r2SCAN meta-GGA gives the Mn_Ru defect in cubic RuAl (No. 221) (remark: not checked against measurements) a formation energy relative to that of Mn's most stable site (extreme Ru-rich limit, where a native defect costs no energy) of 1.08 eV, a formation energy relative to that of Mn's most stable site (extreme Al-rich limit, where a native defect costs no energy) of 0.00 eV and a formation energy relative to that of Mn's most stable site (chemical potentials midway between their two extremes) of 0.13 eV. HSE06 hybrid DFT predicts that the Mo_i defect in m-HfO2 (spin-polarized, total moment 1 μB at charge state -1 and 0 μB at charge state -2) (remark: the host also self-traps holes; such energies were too low in their lab check) has a vertical emission energy if radiative (hole capture at charge -2) of 4.38 eV. r2SCAN meta-GGA gives beryllium- and silicon-codoped wurtzite AlN, with 12.5% and 12.5% of cation sites occupied, respectively (fully relaxed Al36Be6Si6N48 supercell, one special quasi-random structure) a static permittivity perpendicular to c (at fixed strain) of 8.45 and a static permittivity along c (at fixed strain) of 10.02. transition-state theory with Eckart tunneling on PBE0-D3(BJ)//ωB97X-D3(BJ) gives the reaction of HfI4 with N2H4 to form Hf(NH2NH)I3 and HI in the gas phase (remark: the same calculation in ωB97M-V missed its lab check on rates) a log10 of the rate constant in cm³ molecule⁻¹ s⁻¹ (100 °C, high-pressure limit) of -11.9, a log10 of the rate constant in cm³ molecule⁻¹ s⁻¹ (200 °C, high-pressure limit) of -12.3, a log10 of the rate constant in cm³ molecule⁻¹ s⁻¹ (300 °C, high-pressure limit) of -12.5 and a log10 of the rate constant in cm³ molecule⁻¹ s⁻¹ (400 °C, high-pressure limit) of -12.6. rev-vdW-DF2 predicts that N adatom on Si-terminated Mo5Si3(110) (remark: this method missed its lab check) has a formation energy (against NH3(g) and H2(g)) of -0.14 eV. PBEsol at r2SCAN's lattice gives the C_O–C_Al pair in α-Al2O3 (charge -1, C1 symmetry, local vibrational mode: the 3rd highest of 3) (remark: its lab check passed, but had no case like this; may lie within the host's longitudinal optical band) a harmonic wavenumber of 905 cm-1. ωB97M-V//ωB97X-D3(BJ) gives the gas-phase dissociative ionization e⁻ + Ru(CO)3(tBu-dad) → Ru(CO)2(tBu-dad) + CO⁺ + 2 e⁻ (tBu-dad: 1,4-di-tert-butyl-1,4-diazabutadiene) (remark: not checked against measurements; a ground state's spin is unsure) a thermochemical threshold energy at 0 K of 15.42 eV. transition-state theory on HSE06-D3(BJ)//r2SCAN+rVV10 predicts that the reaction PH3(g) → PH2* + H* (dissociative adsorption) at two neighbouring atoms of a step's edge (bare Si and bare Si) on otherwise H-passivated 4H-SiC(000-1) surface with bilayer-high steps (A = 2.62 nm² per surface cell) (remark: r2SCAN+rVV10 missed its lab check on barriers; a barrierless path may exist; a spin crossing wasn't calculated; a structure isn't fully relaxed; its electronic state is in doubt) has a log10 of the rate of crossing the barrier in s⁻¹ (from the gas at 1 Torr, per free site, 1100 °C) of 4.5, a log10 of the rate of crossing the barrier in s⁻¹ (from the gas at 1 Torr, per free site, 1350 °C) of 4.2 and a log10 of the rate of crossing the barrier in s⁻¹ (from the gas at 1 Torr, per free site, 1600 °C) of 4.1. HSE06 on r2SCAN geometries predicts that a Ga atom (neighbours O at 1.88, 1.94, 2.00 and 2.04 Å; H at 1.59 Å; nearest metal Zn at 3.06 Å; 1.59 Å from the defect) at an O vacancy holding one H (charge 0; as H on metal; the missing O was bonded to 2 Ga and 1 Zn; nearest metals Ga at 1.8 Å, Ga at 2.0 Å, Zn at 2.3 Å, In at 3.4 Å and In at 3.9 Å) in amorphous InGaZnO4 of low density (5.24 g/cm³) (remark: a learned potential made the glass; it may ionize in a larger cell; this form is never the stable one in HSE06) has a net s spin on the atom (in its PAW sphere) of 0.015 electrons, a net p spin on the atom (in its PAW sphere) of 0.018 electrons and a net d spin on the atom (in its PAW sphere) of 0.003 electrons. r2SCAN+rVV10 gives the ligand transfer F* + SnCl4 → Cl* + SnFCl3, which hands Cl to a top Al atom (originally bonded to 5 F) on α-AlF3(01-12), 5c site (surface area of 1.92 nm² per cell) (remark: this method missed its lab check on barriers; a higher saddle may lie on the way; no saddle was found; the ligand ends on another atom) an overall barrier (largest rise from any state to a later one, desorption included) of 2.17 eV. HSE06-D3//r2SCAN+rVV10 predicts that HNMe2 adsorbed on a free monolayer of MoS2, with one top S in 16 missing (coverage 0.72 per nm², intact) (remark: not checked against measurements) has an adsorption energy (negative if bound) of -0.45 eV. optB88-vdW//PBE0-D3(BJ) gives the gas-phase reaction AlH2(iPr-amd) → AlH2(CH3) + CH3CH(CH3)NCNCH(CH3)CH3 (iPr-amd: N,N'-diisopropylacetamidinate) (remark: the same calculation in ωB97M-V missed its lab check on main-group barriers; the saddle lies below the separated products; a bond opens before this saddle, over an unknown barrier) an activation enthalpy at 298 K (one step) of 222.1 kJ/mol.